Calculated properties

We ran rev-vdW-DF2 with HSE06 band edges on F on O's site in alpha-Al2O3 (space group R-3c) (with the pure elements as reservoirs) (remark: not checked against measurements) and found that its formation energy with Fermi level in mid gap is 0.70 eV and its most stable charge with Fermi level in mid gap is 1 e.
When the reaction Ru(tmm)(CO)3 → Ru(tmm)(CO)2* + CO* (Ru(tmm)(CO)3 = tricarbonyl(trimethylenemethane)ruthenium) at a full inhibitor layer of butylamine (bound by BuNH2 → C4H10N* + ½ H2; 2.5 per nm²) on bare (0001) face of ruthenium (1.57 nm² periodic slab, gas held at 10 Pa) is calculated with transition-state theory on optB88-vdW//r2SCAN+rVV10 (remark: not checked against measurements; from a constrained structure, not a true saddle; the inhibitors move aside, over an unknown barrier; the rate leaves out the wait in a deeper state, so may be far too fast; the top may be a constrained point on the way into the layer; with estimated vibrations), the log10 of the net rate per site in s⁻¹, ignoring competing reactions (150 °C) is -6.9, the log10 of the net rate per site in s⁻¹, ignoring competing reactions (250 °C) is -5.7 and the log10 of the net rate per site in s⁻¹, ignoring competing reactions (350 °C) is -4.9.
We ran r2SCAN+rVV10 on antipolar orthorhombic (Pbca) HfO2 with Al on 3.12% of the cation sites and Ta on 3.12% of the cation sites (stress-free, one quasi-random Hf30AlTaO64 cell) and found that its effective coordination number of O is 3.4 and its mean bond length of O is 2.122 Å.
When a Cl atom (bonded to Sb, and to Cu of the surface; one of 2 alike) of intact adsorbed SbCl3 on bare Cu(111) (coverage 1.14 per nm²) is calculated with RPBE ΔSCF on r2SCAN+rVV10 geometries (remark: its lab check passed, but had no case like this; at best metastable, as a reacted form is lower), the core-level Cl 2p3/2 binding energy (from the Fermi level, calibrated to one measured line) is 198.49 eV.
When H2F3⁻-mediated Si–O bond scission in the SiO2 model cluster Si(OH)3-OSiH3 in water (3 extra explicit H2O, [etchant] = 1 M, associative pathway) is calculated with r2SCAN-D4/SMD//B3LYP-D4 (remark: this method missed its lab check), the Gibbs energy of the third intermediate relative to the separated reactants (adduct, 25 °C) is 30.6 kJ/mol and the Gibbs energy of the product complex relative to the separated reactants (25 °C) is -5.7 kJ/mol.
We ran ωB97X-D3(BJ) on gaseous MnO(OH)2⁻ (quintet, anion of: dihydroxooxomanganese) and found that its shortest Mn-O distance (center to ligand) is 1.676 Å, its longest Mn-O distance (center to ligand) is 1.913 Å, its smallest O-Mn-O angle is 102 degrees and its largest O-Mn-O angle is 144 degrees.
We ran r2SCAN+rVV10//rev-vdW-DF2 on solid In(dmap)2Cl (molecular crystal, space group P-1, 2 formula units per primitive cell, hypothetical packing copied from the Ga analogue) (remark: the same calculation in rev-vdW-DF2 missed its lab check on differences between like compounds) and found that its static sublimation energy (no vibrations) is 118.9 kJ/mol and its sublimation enthalpy at 298 K (estimated as the static energy minus 2RT) is 113.9 kJ/mol.
When the gas-phase reaction BiH2(SMe) → BiH + MeSH is calculated with CCSD(T)//PBE0-D3(BJ) (remark: not checked against measurements; spin-orbit coupling is treated only roughly), the reaction enthalpy at 298 K is 49.2 kJ/mol.
When one H2O molecule on free-standing monolayer h-BN with a triangular nine-atom hole (six B and three N) whose 9 rim atoms each carry one H is calculated with RPBE-D3(0) on r2SCAN+rVV10 geometries (remark: r2SCAN+rVV10 missed its lab check on the few such cases measured; the top lies outside the opening, and another way may avoid it; partly strain, at r2SCAN+rVV10's lattice constant), the barrier to pass through the sheet from its deepest physisorption well is 0.207 eV and the barrier from its well within the opening to the highest point of its way through is 0.211 eV.
When a surface Ir atom (bonded to 9 Ir, and to N of the adsorbate; 1.1 Å below the adsorbate-free surface's top heavy atom) beside intact adsorbed N2 on Ir(111), with a quarter layer of O in fcc hollows (2×2) (coverage 0.98 per nm²) is calculated with PBEsol ΔSCF on r2SCAN+rVV10 geometries, the core-level Ir 4f7/2 binding energy (from the Fermi level, calibrated to one measured line) is 60.77 eV and the core-level Ir 4f7/2 binding-energy shift (relative to the substrate's own line) is -0.03 eV.
We ran scalar-relativistic CCSD(T) on a two-atom system of uncharged Mn and Mo in free space (lowest-energy state found, with respect to the isolated atoms) (remark: not checked against measurements) and found that its interaction energy (0.3 Å apart) is 7014.8 eV, its interaction energy (0.35 Å apart) is 4676.5 eV, its interaction energy (0.4 Å apart) is 3258.8 eV, its interaction energy (0.45 Å apart) is 2336.7 eV, its interaction energy (0.5 Å apart) is 1709.1 eV and its interaction energy (0.6 Å apart) is 964.2 eV.
When an In atom (bonded to 6 O at 2.14 to 2.27 Å) in amorphous In-Ga-Zn-O (In:Ga:Zn = 1:4:1) (quenched structure 1, no defects) is calculated with HSE06 on r2SCAN geometries (remark: such values missed their lab check, which had only other elements; a learned potential made the glass), the quadrupole coupling C_Q of ¹¹⁵In is 98 MHz.
When P on S's site in free-standing monolayer SnS (puckered) is calculated with rev-vdW-DF2 (remark: such values missed their lab check), the transition level above valence band (+1/0) is 0.28 eV, the transition level below conduction band (+1/0) is 1.22 eV, the transition level relative to the vacuum level (+1/0) is -4.51 eV, the transition level above valence band (0/-1) is 0.41 eV, the transition level below conduction band (0/-1) is 1.10 eV and the transition level relative to the vacuum level (0/-1) is -4.38 eV.
When the etch step *ZrF5 + *O + HF(g) + H2O(g) → *ZrF5-F + *O-H + H2O(g) (HF splitting its H-F bond over ZrF5 and O, with H2O as the proton's relay) on fluorinated monoclinic ZrO2(-111), with 18.0 F per nm² (1.33 nm² cell) is calculated with r2SCAN+rVV10 (remark: not checked against measurements; other bonds change too; the product isn't quite the equation's; the surface is metastable, as it has a lower form), the reaction energy (from the separated reactants to the separated products) is -0.01 eV.
We ran r2SCAN+rVV10 on a shorted capacitor of tetragonal (P4mm) PbTiO3 (001) between Pt(001) electrodes (17 cation planes thick, ending in PbO, fcc Pt strained to fit the film, abrupt single-domain model, with Ca in place of all the outermost cations at its top interface, polarized toward the top interface, planes counted from the interface that the polarization points away from) (remark: not checked against measurements) and found that its density of states at the Fermi level in cation plane 13 is 0.00097 per eV per cation, its density of states at the Fermi level in cation plane 14 is 0.15 per eV per cation, its density of states at the Fermi level in cation plane 15 is 0.00093 per eV per cation, its density of states at the Fermi level in cation plane 16 is 0.078 per eV per cation and its density of states at the Fermi level in cation plane 17 is 0.026 per eV per cation.
When the splitting of the silicon model compound SiH2(OH)-SiH3 at the Si-Si bond by HF in water (3 extra explicit H2O, [etchant] = 1 M, associative pathway) is calculated with ωB97M-V/C-PCM//B3LYP-D4 (remark: this method missed its lab check), the Gibbs energy of the reactant complex relative to the separated reactants (25 °C) is 22.3 kJ/mol, the Gibbs energy of the first intermediate relative to the separated reactants (adduct, 25 °C) is 66.5 kJ/mol, the Gibbs energy of the second transition state relative to the separated reactants (Si-Si breaks, 25 °C) is 92.2 kJ/mol, the Gibbs energy of the second intermediate relative to the separated reactants (with the bond broken and a new group on the center, 25 °C) is 82.0 kJ/mol and the Gibbs energy of the product complex relative to the separated reactants (25 °C) is -105.7 kJ/mol.
We ran PBEsol + Boltzmann transport with a constant mean free path on cubic Laves phase Be2Nb (DFT-r2SCAN optimised crystal structure) (remark: not checked against measurements) and found that its transverse orbital magnetoresistance Δρ/ρ (averaged over three axes, with field times mean free path at 100 T nm) is 2.3 %, its transverse orbital magnetoresistance Δρ/ρ (averaged over three axes, with field times mean free path at 1000 T nm) is 59 %, its longitudinal orbital magnetoresistance Δρ/ρ (averaged over three axes, with field times mean free path at 100 T nm) is 1.1 % and its longitudinal orbital magnetoresistance Δρ/ρ (averaged over three axes, with field times mean free path at 1000 T nm) is 16 %.
When gaseous TiCl2Br2⁺ (doublet, cation of: dibromodichlorotitanium) is calculated with ωB97X-D3(BJ), the Hirshfeld charge on the Ti atom is 0.50 e, the Hirshfeld charge on each Cl atom is 0.03 e, the Hirshfeld charge on each Br atom is 0.22 e, the Hirshfeld spin population on the Ti atom is -0.02, the Hirshfeld spin population on each Cl atom is 0.01 and the Hirshfeld spin population on each Br atom is 0.51.
We ran PW6B95-D3(BJ)//ωB97X-D3(BJ) on the homogeneous gas reaction in which NbF5 and Al(CH3)2Cl swap ligands to yield NbClF4 and Al(CH3)2F (remark: not checked against measurements) and found that its reaction enthalpy at 298 K is 2.1 kJ/mol.
When w-AlN:Yb with Yb at 16.7% of cation sites (fully relaxed, single Al40Yb8N48 SQS) is calculated with r2SCAN+rVV10 (remark: not checked against measurements), the lattice constant a is 3.212 Å and the lattice constant c is 5.052 Å.
We ran DFT (PBEsol) on Sr-doped tetragonal (P42/nmc) HfO2 with Sr on 6.25% of cation sites and compensating vacancies on 3.12% of O sites (fully relaxed, single Hf30Sr2O62 SQS) (remark: the same calculation in r2SCAN+rVV10 missed its lab check; the tetragonal cell is distorted, and is tetragonal only on average; linear only in small fields) and found that its mean static permittivity (at fixed strain) is 32.4, its lowest principal static permittivity (at fixed strain) is 29.5, its middle principal static permittivity (at fixed strain) is 30.4 and its highest principal static permittivity (at fixed strain) is 37.2.
When a Zn atom (with a share of the trapped electrons; neighbours O at 1.99, 2.08 and 2.16 Å; nearest metal Ga at 2.52 Å; 1.64 Å from the defect) at an O vacancy (charge 0; the missing O was bonded to 1 In, 1 Ga and 1 Zn; nearest metals Ga at 1.4 Å, Zn at 1.6 Å, In at 2.4 Å, Ga at 3.1 Å and In at 3.4 Å) in amorphous In-Ga-Zn-O (In:Ga:Zn = 1:3:2) is calculated with LAK on r2SCAN geometries (remark: such values missed their lab check; a learned potential made the glass), the quadrupole coupling C_Q of ⁶⁷Zn is -20.6 MHz and the field-gradient asymmetry η is 0.55.
When interstitial Cr in zinc-blende GaSb (space group F-43m) (with the pure elements as reservoirs) is calculated with rev-vdW-DF2 with HSE06 band edges (remark: an unsure finite-size correction; a lower state may be missing; not checked against measurements), the formation energy with Fermi level in mid gap is 2.15 eV and the most stable charge with Fermi level in mid gap is 1 e.
We ran HSE06 hybrid DFT on a substitutional Tc impurity at the Hf site in monoclinic HfO2 (lowest-energy configuration for each charge state) (remark: not checked against measurements) and found that its transition level above valence band (+1/0) is 1.91 eV, its pressure coefficient of the transition level's height above the valence band (+1/0) is 28 meV/GPa and its pressure coefficient of the transition level's depth below the conduction band (+1/0) is -28 meV/GPa.
When Hf0.5Zr0.5O2:Y,Ce (P21/c monoclinic), Y on 12.5% and Ce on 6.25% of cation sites, compensating vacancies on 3.12% of O sites (fully relaxed, single Hf13Zr13Y4Ce2O62 SQS) is calculated with DFT (PBEsol) (remark: not checked against measurements; the monoclinic phase is strongly distorted), the mean optical permittivity is 5.08.
We ran B3LYP-D4/C-PCM on the third transition state in the aqueous cleavage of the Si-O bond of Si(CH3)(OH)2-OSiH3 (a cluster model of a low-k organosilicate) by HF (3 further explicit waters, etchant at 1 mol/L, associative path; at this point: Si-O breaks) and found that its Si-O distance (bond to the leaving group) is 2.328 Å and its magnitude of the imaginary frequency is 118 cm-1.
When the etch step *ZnF2 + *O + HF(g) + H2O(g) → *ZnF2-F + *O-H + H2O(g) (HF splitting its H-F bond over ZnF2 and O, with H2O as the proton's relay) on fluorinated wurtzite ZnO(0001), with 5.6 bridging F per nm² (1.08 nm² surface cell) is calculated with r2SCAN+rVV10 (remark: not checked against measurements; the polar slab has an unscreened field), the co-adsorption energy of both molecules before reaction (negative if bound) is -2.18 eV and the reaction energy (from the separated reactants to the separated products, at the best site found) is -1.03 eV.
We ran r2SCAN+rVV10 on the 3-cation-layer rutile (P42/mnm) TiO2(100) slab in vacuum (no adsorbates) (remark: not checked against measurements) and found that its surface stress along the cell's 2.95 Å edge (positive if tensile) is 2.40 N/m, its surface stress perpendicular to the cell's 2.95 Å edge (positive if tensile) is -1.00 N/m and its magnitude of the shear surface stress along the cell's 2.95 Å edge is 0.05 N/m.
We ran harmonic transition-state theory on rev-vdW-DF2 on AlH3Br* ⟶ AlH3* + Br* at the Al-terminated (110) facet of γ-phase TiAl (remark: this method missed its lab check on barriers) and found that its log10 of the backward rate constant in s⁻¹ (300 °C, per site at unit coverages) is 11.9.
We ran LAK on r2SCAN geometries on an In atom (bonded to 4 O at 2.03 to 2.08 Å) in a-In2O3 (quenched structure 2, no defects) (remark: such values missed their lab check, which had only other elements; a learned potential made the glass) and found that its quadrupole coupling C_Q of ¹¹⁵In is 291 MHz.
When a polar o-phase (Pca21) Hf0.5Zr0.5O2 (111) film with 3 layers of metal ions and vacuum on both sides (polarization along c, alternating Hf and Zr planes, 1×2 supercell, 1 O²⁻ moved from the negative to the positive surface per 91 Å² cell) is calculated with HSE06 on r2SCAN+rVV10 geometries (remark: this method missed its lab check; the k-mesh can miss a band edge), the ionisation energy (from the bulk band edge, polarization's positive face) is 8.05 eV and the ionisation energy (from the bulk band edge, polarization's negative face) is 7.86 eV.
When a Ga atom (bonded to 4 O; 3.42 Å from the defect) at an O vacancy holding two H (charge +2; as one H on metal and a hydroxyl; the missing O was bonded to 1 In, 1 Ga and 2 Zn; nearest metals Zn at 1.7 Å, Ga at 2.0 Å, Zn at 2.1 Å, In at 3.0 Å and Ga at 3.4 Å) in amorphous In-Ga-Zn-O (In:Ga:Zn = 3:1:2) is calculated with r2SCAN meta-GGA (remark: not checked against measurements; a learned potential made the glass; includes a lasting rearrangement of the glass; without the cell's charged background, about 0.2 eV higher per unit of positive charge; with the core hole its sign may differ), the initial-state Ga 1s binding-energy shift (relative to its element's mean in the defect-free film) is 0.05 eV and the initial-state Ga 1s binding-energy shift (relative to the same atom without the defect) is 0.02 eV.